Crystal, Case, Method, Remark, Segregation energy relative to an interstitial site in bulk Ru (negative = favorable segregation) [eV]
B in the Σ7 (0001) twist grain boundary of HCP Ru, "solute on the roomiest Ru site, 1.33 nm² of boundary per solute atom", DFT (r2SCAN), this method missed its lab check, -0.21